a-InGaZnO₄ model prepared by cooling at 270 K/ps, O atom (bonded to 2 In, 1 Ga and 1 Zn; 2.79 Å from the defect) at an O vacancy (charge +2; the missing O was bonded to 3 In and 1 Zn; nearest metals In at 1.8 Å, Zn at 2.2 Å, In at 2.4 Å, In at 2.6 Å and Zn at 3.3 Å) by HSE06 on r²SCAN geometries (remark: such values missed their lab check; a learned potential made the glass; includes a lasting rearrangement of the glass) -> ¹⁷O quadrupolar coupling constant C_Q 4.15 MHz
V_O near the a-SiO₂/a-InGaZnO₄ interface, 3.2 Å into the amorphous SiO2 from interface 1, at a site bonded to 2 Si by HSE (remark: one site in one model; shallow levels aren't counted; includes a wider rearrangement of the stack) -> thermodynamically stable charge state for all Fermi levels in the gap of amorphous InGaZnO₄ 2 e
gaseous SiMe3, name: trimethylsilyl radical by PBE0-D3(BJ)//ωB97X-D3(BJ) (remark: not checked against measurements) -> IP_vert 7.30 eV, AIE 6.24 eV, vertical EA 0.17 eV, first VDE of the corresponding monoanion 1.26 eV
polar o-Hf₀.₅Zr₀.₅O₂ with 6.25% of the cations replaced by Ti, (111) film at -1% biaxial strain, one quasi-random Hf15Zr15Ti2O64 cell, single domain, axis 1 the long one and 3 along the polarization as counted from fluorite by r²SCAN (remark: not checked against measurements) -> C44 90 GPa, C55 87 GPa, C66 130 GPa
free pair of neutral germanium and palladium atoms, lowest electronic state found, head-on collision, by centre-of-mass energy by scalar-relativistic PBE0 (remark: not checked against measurements) -> r_min at 1 eV 1.750 Å, r_min at 3 eV 1.678 Å, r_min at 10 eV 1.532 Å, r_min at 30 eV 1.342 Å, r_min at 100 eV 1.102 Å, r_min at 300 eV 0.868 Å
monoclinic HfO₂ in P2₁/c, oxygen self-interstitial (Oᵢ), charge +2, atom: O with 2 O at 1.47 to 1.51 Å and 2 Hf at 2.27 to 2.60 Å, part of the defect by HSE06 ΔSCF on r²SCAN geometries (remark: such values missed their lab check) -> O 1s core-level binding energy shift relative to the average over O sites in the perfect crystal 6.03 eV
an O vacancy near the interface of amorphous Al2O3 on amorphous In3GaZn2O8, 2.4 Å into the amorphous In3GaZn2O8 from interface 2, total charge 0, reaction: the O vacancy + H2 → 2 H on its cations by r²SCAN+rVV10 (remark: one path at one site in one model; not checked against measurements) -> EIS − E(site⁰) − E(H₂, gas) 0.45 eV, apparent reaction barrier measured from the isolated neutral site and gaseous H₂ 1.82 eV, energy of the reaction-path end point relative to the neutral site and H₂ at infinite separation 0.94 eV
GeSi₃ in P-4m2, silicon-site lanthanum (La_Si), an ordered alloy, on the 2g site with 2 Si + 2 Ge neighbours at a mean 2.38 Å by r²SCAN with HSE06 band edges (remark: a charge may not be stable; such peaks were too low in GaN; this method missed its lab check on levels) -> peak photon energy emitted if hole capture by the -1 charge state is radiative 0.44 eV
the reaction BO* → B* + O* on Si-terminated tetragonal WSi2(112) by harmonic transition-state theory on r²SCAN+rVV10//rev-vdW-DF2 (remark: the same calculation in rev-vdW-DF2 missed its lab check on barriers; an adsorbed atom has sunk below the surface; the surface itself rearranges; a lower path, on which other bonds change too, may exist; the barrier may be too low, as DFT didn't follow the whole path) -> lg(k_rev/s⁻¹) at 300 °C, site-normalised, unit coverages 0.0
single adatom of Co on the Ru(0001) substrate capped with one pseudomorphic Ni layer by transition-state theory on RPBE with PBEsol's prefactor (remark: not checked against measurements; it's partly embedded in the top layer; the added element's arrangement is assumed; the prefactor is assumed, and may be tenfold off) -> surface exchange rate per path for the adatom at 25 °C 27000 s⁻¹, surface exchange rate per path for the adatom at 100 °C 1.2e+06 s⁻¹, surface exchange rate per path for the adatom at 250 °C 9.6e+07 s⁻¹, surface exchange rate per path for the adatom at 400 °C 1.1e+09 s⁻¹
atomic Br adsorbed on Mo/N-terminated β-Mo2N(001) by detailed balance with unit sticking on rev-vdW-DF2 (remark: this method missed its lab check on binding energies) -> common logarithm of the desorption rate coefficient k_des in s⁻¹ at 200 °C -28.2, common logarithm of the desorption rate coefficient k_des in s⁻¹ at 300 °C -20.9, common logarithm of the desorption rate coefficient k_des in s⁻¹ at 400 °C -15.7
Cu in Fm-3m, substitutional lithium impurity (Li_Cu) by optB86b-vdW on r²SCAN geometries (remark: not checked against measurements) -> solution energy of Li relative to bulk Li -0.14 eV
aqueous-phase scission of the silicon–germanium bond in SiH₂(GeH₃)-GeH₃ (a molecular model for SiGe) by the F⁻ ion, 3 further explicit waters, etchant at 1 mol/L, associative path by ωB97M-V/C-PCM//B3LYP-D4 (remark: this method missed its lab check) -> ΔG(separated reactants → product complex) at 25 °C -16.8 kJ mol⁻¹
gaseous MgMe(NH2), name: amido(methyl)magnesium by r²SCAN-D4//ωB97X-D3(BJ) (remark: not checked against measurements; the ion is at best metastable) -> adiabatic electron affinity (EA_a) 0.25 eV, first VDE of the corresponding monoanion 0.66 eV
the gas-phase abstraction AlF3 + SiCl3 → AlF2 + SiCl3F by PBE0-D3(BJ)//ωB97X-D3(BJ) (remark: the same calculation in ωB97M-V missed its lab check on activation energies; a lower saddle may exist) -> doublet TS enthalpy relative to isolated reactants (T = 298 K) 10.2 kJ mol⁻¹
Pt(CH₂CHCH₂) on Pt(111) by rev-vdW-DF2 -> net Bader charge of the adsorbate 0.15 e, work function change upon adsorption at one adsorbate per 1.29 nm² -0.81 eV, upper end of the adsorbate's harmonic vibrational spectrum 3087 1/cm
a-InGaZnO (In:Ga:Zn = 4:2:3), Zn atom (bonded to 5 O; 2.64 Å from the defect) at interstitial H (charge +1; as a hydroxyl; nearest metals Zn at 2.3 Å, In at 2.6 Å, In at 2.6 Å, Zn at 2.6 Å and In at 3.0 Å) by r²SCAN (remark: not checked against measurements; a learned potential made the glass; the structure isn't a minimum in HSE06; includes a lasting rearrangement of the glass; without the cell's charged background, about 0.2 eV higher per unit of positive charge; with the core hole its sign may differ) -> Zn 1s binding energy shift in the initial-state approximation, relative to the Zn mean in the pristine film -0.06 eV, initial-state zinc 1s core-electron binding energy minus that of the same atom without the defect -0.05 eV
polar Pca2_1 Hf₀.₅Zr₀.₅O₂(001) slab between the (110) faces of two molybdenum electrodes shorted together, 8 cation planes thick, ordered alloy, bcc Mo strained to fit the film, abrupt single-domain model, polarization counted from cubic fluorite, with 1/2 O removed and 1/2 F added for each outermost cation at its top interface, polarized toward the top interface by HSE06 band edges on the r²SCAN+rVV10 line-up (remark: this method missed its lab check) -> electron injection barrier at the electrode from which the polarization points away 2.08 eV, electron Schottky barrier height with polarization pointing toward the interface 1.95 eV, depth of the valence-band maximum below the electrode Fermi level (P away from the interface) 3.69 eV, hole barrier height for polarization directed toward the interface 3.82 eV
H-terminated Si(111) with one H per top-layer Si atom, etch step (*Si)2SiBr2 + Br2(g) → (*Si)SiBr3 + *SiBr (Br2 breaking the Si-Si back bond; once the site has reacted with 1 HBr), 1.15 nm² cell by r²SCAN+rVV10 (remark: not checked against measurements; a ligand bridges two atoms, which the equation doesn't show; other bonds change too) -> ΔE_rxn (separated reactants → product) 0.12 eV
Cu at the Σ7 (321)[-111] symmetric tilt grain boundary in bcc Mo, one solute atom per 0.93 nm² by RPBE (remark: only its sign in r2SCAN was checked against measurements) -> solute-induced change in the work of separation per solute atom in the Rice-Wang model, lowest-energy site on either fracture surface (negative = embrittling) -0.42 eV
TaN in P-6m2, WC-type structure, in hydrostatic tension by r²SCAN (remark: past the first instability in r2SCAN) -> min. Ta-N distance at max. stress (neighbors defined at zero strain) 2.58 Å, maximum Ta–N bond length at peak stress (bonds as defined in the unstrained crystal) 2.58 Å
a-Al₂O₃ with an OH site density of 7.2 sites/nm², reaction [C6H6N]* + GaMe3 → Me* + [C6H6N]GaMe2 (GaMe3 = trimethylgallium) at a full inhibitor layer of aniline (bound by aniline + OH* → C6H6N* + H2O; 4.5 per nm²), less one molecule per cell,, 1.11 nm² cell, gas at 10 Pa by transition-state theory on HSE06-D3(BJ)//r²SCAN+rVV10 (remark: not checked against measurements; an unconfirmed saddle; one patch of a glass that a learned potential made; the slab has a lower form; with estimated vibrations) -> log10(k/s⁻¹) from the adsorbed state at 250 °C -3.6
reaction 2 Ru(chd)(CO)3(g) + 9 SiH2Cl2(g) → Ru2Si3(s) + 2 C6H6(g) + 6 SiHCl3(g) + 6 CO(g) + 8 H2(g), chd: 1,3-cyclohexadiene by r²SCAN+rVV10//rev-vdW-DF2 (remark: this method missed its lab check, putting depositions too far uphill) -> reaction energy from total electronic energies 1.86 eV, ΔrG at 200 °C, pi = 1 bar for every gas -5.44 eV, ΔrG at 300 °C, pi = 1 bar for every gas -6.75 eV, ΔrG at 400 °C, pi = 1 bar for every gas -8.06 eV
uncovered (111) face of aluminum, O atom (in MoO2; bonded to Mo, and to 2 Al of the surface; one of 2 alike) of the adsorbed product of the step MoO2Cl* → MoO2* + Cl* (earlier: MoO2Cl2 dissociates at its bond to Cl), coverage 0.91 per nm² by PBEsol ΔSCF on r²SCAN+rVV10 geometries (remark: its lab check passed, but had no case like this; the product may have lower forms) -> binding energy Eb of the oxygen 1s level with respect to the Fermi energy after calibration to one experimental line 530.35 eV
A15 V₃Sb, r2SCAN structure by r²SCAN + SOC -> vF (Fermi-surface average) 2.24 ×10⁵ m/s
amorphous form of HfF₄, reaction Hf(acac)3* + F* + Sn(acac)2(g) → Hf(acac)4* + SnF(acac)(g) at a top Hf atom (originally bonded to 6 F), 1.39 nm² cell by rev-vdW-DF2//r²SCAN+rVV10 (remark: not checked against measurements; a state may be metastable; crowded by its periodic images; includes a rearrangement of the surface; one site of one small amorphous model) -> ligand-uptake reaction energy 0.37 eV
amorphous In-Zn oxide (In:Zn = 1:3), O atom (bonded to 1 In and 3 Zn; 2.63 Å from the defect) at interstitial H (charge -1; as a hydroxyl; nearest metals Zn at 2.3 Å, Zn at 2.4 Å, Zn at 2.5 Å, Zn at 2.7 Å and Zn at 2.9 Å) by r²SCAN (remark: such values missed their lab check; a learned potential made the glass; it may ionize in a larger cell; metals trap two of the electrons, and in HSE06 such forms are almost never as stable as charge +1; includes a lasting rearrangement of the glass) -> ¹⁷O quadrupolar coupling constant C_Q 2.74 MHz, asymmetry parameter η of the electric field gradient tensor 0.12
gas-phase reaction ZnMe(StBu) → ZnMe + StBu by a collision-limit estimate on ωB97M(2)//PBE0-D3(BJ) (remark: not checked against measurements) -> log10 of an upper bound on the high-pressure rate constant in s⁻¹ at 200 °C -20.1, log10 of an upper bound on the high-pressure rate constant in s⁻¹ at 300 °C -13.4, log10 of an upper bound on the high-pressure rate constant in s⁻¹ at 400 °C -8.7
the reaction TiCpCl3* + AlH(CH3)2* → TiCpCl2* + AlH(CH3)2Cl* on Al-terminated γ-TiAl(110) by harmonic transition-state theory on RPBE//rev-vdW-DF2 (remark: may include the slab's own magnetism; DFT didn't follow the whole path) -> log10 of the forward rate coefficient in s⁻¹ per surface site at 200 °C, for unit coverages of the reactants 4.2, log10 of the forward rate coefficient in s⁻¹ per surface site at 300 °C, for unit coverages of the reactants 5.5, log10 of the forward rate coefficient in s⁻¹ per surface site at 400 °C, for unit coverages of the reactants 6.4
wurtzite GaN in P6₃mc, nitrogen-site germanium (Ge_N), charge +2, spin 3/2, about C3v symmetry, nucleus: Ga with 4 N at 1.92 to 1.96 Å, 5.0 Å from the atom with the most spin, mean of 6 alike by HSE (remark: the sign means little, as η is near 1) -> ⁶⁹Ga quadrupole coupling constant -11.4 MHz, ηQ 0.94
a-SiO₂ with an OH site density of 4.1 sites/nm², reaction O-H* + SiH(NMe2)3 → O-SiH(NMe2)2* + HNMe2 (SiH(NMe2)3 = tris(dimethylamino)silane) at a full inhibitor layer of (dimethylamino)trimethylsilane (bound by SiMe3(NMe2) + H* → SiC3H9* + C2H7N; 2.8 per nm²), 1.45 nm² cell, gas at 10 Pa by transition-state theory on ωB97M-V//r²SCAN+rVV10 (remark: not checked against measurements; a higher saddle may lie on the way; an unconfirmed saddle; one patch of a glass that a learned potential made; the by-product is still bonded; the slab has a lower form; with estimated vibrations) -> log10(net TOF / s⁻¹) at 150 °C, without competing reactions -20.1, log10(net TOF / s⁻¹) at 250 °C, without competing reactions -16.9, log10(net TOF / s⁻¹) at 350 °C, without competing reactions -14.7
zinc blende GaN with Zn on 8.33% of the cation sites and Ta on 4.17% of the cation sites, stress-free, one quasi-random Ga42Zn4Ta2N48 cell by r²SCAN (remark: not checked against measurements) -> relative energy (wurtzite phase = 0) 47.8 meV per formula unit